Calculated properties

Formula; Space group; System; Functional; Isotropic ¹³C hyperfine coupling constant [MHz]; Dipolar ¹³C hyperfine coupling constant T (A∥ = a_iso + 2T) [MHz]; Site spin magnetisation (Voronoi-cell integration) [electrons]
4H-carborundum; P6_3mc, hexagonal; Be_{Si}-Sc_{Si}, 4H polytype, charge -2, spin 1/2, on the hexagonal site of Si and the quasi-cubic site of Si, about Cs symmetry, nucleus: C with 2 Si at 1.83 Å, 1 Be at 1.88 Å and 1 Sc at 2.11 Å, with the most spin; DD-PBE0 on HSE06 geometries; 64.9; 53.7; 0.570